Simulation summary

r²SCAN predicts that monoclinic CaLaFeSnO$_{6}$ in Pc has a crystallographic density D$_{x}$ of 6.02 g/cc, an E$_{hull}$ (compound itself excluded from the hull) of 36 meV/atom and a cohesion energy of 5.71 eV atom⁻¹.